First-principles data

Q: What does r²SCAN+rVV10 give for BaOsF₆ (No. 166)?
A: The largest spin moment on one atom is 1.206 μB.

Q: What does HISS give for a sheet of Hf3VS2Se6 (Cm) (1 layer)?
A: The largest spin moment on one atom is 1.195 μB.

Task: estimate the GGA-PBEsol result for a neutral missing Ir atom (site 2 of 3) in K₃Ir₂O₆ (No. 148) (44-atom host supercell) (remark: doubtful: differences from other cells or methods may come from unequal k-meshes, smearings or other settings).
Answer: largest spin moment on one atom 0.848 μB

Q: What does PBEsol+SOC give for the (001) surface of MgV₄S₈ (No. 216) (4.9 Å thick film)?
A: The largest spin moment on one atom is 1.411 μB and the largest orbital moment on one atom, in size is 0.013 μB.

Q: What does r²SCAN give for KRbU2O6 (Fm-3m)?
A: The largest spin moment on one atom is 0.884 μB.

Task: estimate the r²SCAN result for elpasolite K₂NaFeF₆.
Answer: largest spin moment on one atom 4.262 μB

Q: What does GGA-PBEsol give for the (11-20) surface of AcCuTeO₆ (No. 149) (5.2 Å thick film)?
A: The largest spin moment on one atom is 0.000 μB.

Task: estimate the HSE result for FeCu₃O₆ (No. 65) (remark: not the ground state).
Answer: largest spin moment on one atom 3.566 μB